{"compound": "Rb2Cr3As3", "space_group": "Amm2", "method": "r2SCAN", "mean-field ordering temperature [K]": 1560, "Weiss constant θ [K]": -310, "spin-wave stiffness [meV Å²]": 165, "A_exch [pJ/m]": 0.87}
{"compound": "Sc5Ga2", "space_group": "Ibam", "method": "r2SCAN", "mean-field ordering temperature [K]": 234, "Weiss constant θ [K]": 227}
{"compound": "Ni2PaRuO8", "space_group": "Cmmm", "method": "r2SCAN", "mean-field ordering temperature [K]": 260}
{"compound": "Y3ReO7", "space_group": "C2221", "method": "r2SCAN", "mean-field ordering temperature [K]": 134, "Weiss constant θ [K]": -106, "magnon energy bandwidth [meV]": 41, "maximum spin-wave velocity [km/s]": 21, "velocity of the slowest spin waves [km/s]": 5.8}